an O vacancy with added 2 H near the interface of amorphous Al2O3 on amorphous SiO2, 1.7 Å into the amorphous SiO2 from interface 1 by HSE06 (remark: one site in one model; the passivant doesn't stay bonded at the defect) -> net spin moment of the cell at charge +4 0.00 μB
a Si vacancy near the interface of SiO2 on 4H-SiC(11-20), 0.7 Å into the 4H-SiC from interface 1, at a site bonded to 3 C + 1 O by HSE06 (remark: one site in one model) -> net spin moment of the cell at charge -2 2 μB, d_min(O-C) across the vacancy, q = -2 2.57 angstrom, maximum on-site spin moment from Hirshfeld partitioning, on C, charge state -2 0.58 μB
complex of chlorine with a Si dangling bond (back-bonded to 2 Si + 1 O) in the near-interface region of Al2O3 on Si(001), 0.6 Å into the Si from interface 1, the upper (001) face of Si against Al2O3 by HSE06 (remark: one site in one model) -> net spin moment of the cell at charge 0 0.00 μB, nearest-neighbour distance of the Cl atom (Cl–Si), q = 0 2.089 angstrom, q_IAO(Cl), charge state 0 -0.25 e
lone O2 molecule on free-standing monolayer h-BN with a 10-atom double-hexagon pore, one H bonded to each of its 8 edge atoms, the relaxed defect's two sides differ, and one is called the upper, at the transition state for passing through by rev-vdW-DF2 on r2SCAN+rVV10 geometries (remark: the molecule can also react with the sheet) -> total magnetization 2 μB
substitutional Ga on the Si site near the interface of Si3N4 on the polar faces of GaN, 5.6 Å into the amorphous Si3N4 from interface 1, the Ga face, (0001), of GaN against Si3N4, at a site bonded to 4 N by HSE06 (remark: one site in one model) -> net spin moment of the cell at charge 0 1 μB, nearest-neighbour distance of the Ga atom (Ga–N), q = 0 1.802 angstrom, q_IAO(Ga), charge state 0 0.94 e, maximum on-site spin moment from Hirshfeld partitioning, on N, charge state 0 0.66 μB
interstitial C near the interface of Al2O3 on 4H-SiC(0001), 1.7 Å into the 4H-SiC from interface 2, the C face, (000-1), of 4H-SiC against Al2O3, bonded to 2 C at charge +2, bonded to 2 C + 1 Si at charge -2 by HSE06 (remark: one site in one model; the defect moves or rebonds away from this site) -> net spin moment of the cell at charge -2 0.00 μB, shortest bond distance from the C atom, to a neighboring C, charge state -2 1.594 angstrom, q_IAO(C), charge state -2 -0.60 e
H_i near the interfaces of the Hf0.5Zr0.5O2/SiO2/Si(001) stack, 2.3 Å into the amorphous Hf0.5Zr0.5O2 from interface 2, the first interface of SiO2 with Hf0.5Zr0.5O2, bonded to 1 O at charge +1, bonded to 2 Hf at charge -1 by HSE06 (remark: one site in one model) -> net spin moment of the cell at charge -1 0.00 μB, nearest-neighbour distance of the H atom (H–Hf), q = -1 1.996 angstrom, q_IAO(H), charge state -1 -0.34 e
near-interface Ge vacancy in Al2O3/Ge(001), 7.6 Å into the Ge from interface 1, the upper (001) face of Ge against Al2O3, at a site bonded to 4 Ge by HSE06 (remark: one site in one model) -> net spin moment of the cell at charge -2 0.00 μB, shortest Ge···Ge separation across the vacancy, charge state -2 3.09 angstrom
an O vacancy near the interface of amorphous ZrO2 on amorphous Al2O3, 2.0 Å into the amorphous ZrO2 from interface 1, at a site bonded to 3 Zr by HSE06 (remark: one site in one model; the defect moves or rebonds away from this site) -> net spin moment of the cell at charge +2 0.00 μB, shortest Zr···Zr separation across the vacancy, charge state +2 3.45 angstrom
N-decorated V_O near the interface between the (100) face of orthorhombic Hf0.5Zr0.5O2 and amorphous Al2O3, 0.7 Å into the amorphous Al2O3 from interface 1 by HSE06 (remark: one site in one model; the passivant doesn't stay bonded at the defect) -> net spin moment of the cell at charge +4 1 μB, nearest-neighbour distance of the N atom (N–O), q = +4 1.353 angstrom, q_IAO(N), charge state +4 0.15 e, maximum on-site spin moment from Hirshfeld partitioning, on N, charge state +4 0.62 μB
an As vacancy near the interface of Al2O3 on Ga-terminated GaAs(001), 7.6 Å into the GaAs from interface 1, the upper cation-terminated (001) face of GaAs against Al2O3, at a site bonded to 4 Ga by HSE06 (remark: one site in one model) -> net spin moment of the cell at charge +1 0.00 μB, shortest Ga···Ga separation across the vacancy, charge state +1 2.95 angstrom
interstitial Rh in Si-rich a-SiN:H (13 at.% H), charge +1, mean over cells by r²SCAN (remark: the glass is a bond-switching model) -> N↑ − N↓ in the initial state of migration 0.0 μB, closest-atom distance from Rh at the starting site for migration 1.62 angstrom, lattice strain energy of the amorphous network before the migration jump 4.06 eV
O vacancy with Mg in place of Hf beside it near the interface of monoclinic HfO2(001) on amorphous SiO2, 0.7 Å into the monoclinic HfO2 from interface 1 by HSE06 (remark: one site in one model) -> net spin moment of the cell at charge -2 0.00 μB
H interstitial near the interface of pseudomorphic In0.5Ga0.5P with GaAs(001), 5.3 Å into the In0.5Ga0.5P from interface 1, bonded to 1 P at charge +1, bonded to 1 Ga at charge -1 by HSE06 (remark: one site in one model; its depth differs with its charge) -> net spin moment of the cell at charge +1 0.00 μB, nearest-neighbour distance of the H atom (H–P), q = +1 1.417 angstrom, q_IAO(H), charge state +1 -0.02 e
O interstitial in the interfacial region of amorphous Al2O3 on the (-201) surface of β-Ga2O3, 0.7 Å into the β-Ga2O3 from interface 1, bonded to 1 Al + 1 Ga + 1 O at charge +1, bonded to 3 Al at charge -2 by HSE06 (remark: one site in one model; the defect moves or rebonds away from this site; its depth differs with its charge) -> net spin moment of the cell at charge -2 0.00 μB, nearest-neighbour distance of the O atom (O–Al), q = -2 1.757 angstrom, q_IAO(O), charge state -2 -0.88 e
complex of one sulfur vacancy and 2 hydrogen atoms near the interface of amorphous HfO2 on single-layer WS2, 1.5 Å into the monolayer WS2 from interface 1 by HSE06+D3(BJ) (remark: one site in one model) -> net spin moment of the cell at charge -1 1 μB, maximum on-site spin moment from Hirshfeld partitioning, on W, charge state -1 0.42 μB
one O atom on free-standing graphene with a four-atom hole (one C and its three neighbours) whose 6 rim atoms each carry one H, at the transition state for passing through by r2SCAN+rVV10 -> total magnetization 0.00 μB
substitutional F at one S site next to a vacant S site in the same S plane of freestanding single-layer 2H-WS2 by HSE06 (remark: such sites, shapes and spins missed their lab check) -> total spin moment, charge state +1 0.0 μB, nearest-neighbour F–W distance in charge state +1 2.17 angstrom, Bader charge of F for the defect in charge state +1 -0.74 e, total spin moment, charge state 0 1 μB, nearest-neighbour F–W distance in charge state 0 2.21 angstrom, Bader charge of F for the defect in charge state 0 -0.74 e
O vacancy with added H and F near the interface of orthorhombic Hf0.5Zr0.5O2(100) on amorphous SiO2, 0.3 Å into the orthorhombic Hf0.5Zr0.5O2 from interface 1 by HSE06 (remark: one site in one model) -> net spin moment of the cell at charge -1 1 μB, maximum on-site spin moment from Hirshfeld partitioning, on Zr, charge state -1 0.56 μB
oxygen interstitial near the heterointerface of an amorphous Al2O3 film on amorphous InGaZnO4, 4.1 Å into the amorphous InGaZnO4 from interface 2, bonded to 1 Ga + 1 O + 1 Zn at charge 0, bonded to 1 Al + 2 In + 1 Zn at charge -2 by HSE06 (remark: one site in one model) -> net spin moment of the cell at charge 0 0.00 μB, shortest bond distance from the O atom, to a neighboring O, charge state 0 1.465 angstrom, q_IAO(O), charge state 0 -0.54 e
oxygen vacancy (V_O) close to the interface between amorphous Y2O3 and amorphous SiO2, 1.3 Å into the amorphous SiO2 from interface 1, at a site bonded to 2 Si + 1 Y by HSE06 (remark: one site in one model) -> net spin moment of the cell at charge +2 0.00 μB, d_min(Si-Y) across the vacancy, q = +2 3.35 angstrom
antimony adatom on a single layer of GaSe in vacuum, with no substrate by HSE06 (remark: such sites, shapes and spins missed their lab check) -> total spin moment, charge state -1 0.0 μB, nearest-neighbour Sb–Se distance in charge state -1 2.55 angstrom, Bader charge of Sb for the defect in charge state -1 -0.01 e
one B atom on free-standing monolayer 1H-WS2 with one S vacancy in the upper face, where it lands from below by RPBE-D3(0) on r2SCAN+rVV10 geometries (remark: bonds of the sheet break open) -> total magnetization 1 μB
silicon vacancy near the interface of pseudomorphic silicon on Si0.75Ge0.25(001), 7.6 Å into the Si0.75Ge0.25 from interface 1, at a site bonded to 1 Ge + 3 Si by HSE06 (remark: one site in one model) -> net spin moment of the cell at charge -1 3 μB, d_min(Si-Ge) across the vacancy, q = -1 3.37 angstrom, maximum on-site spin moment from Hirshfeld partitioning, on Si, charge state -1 0.42 μB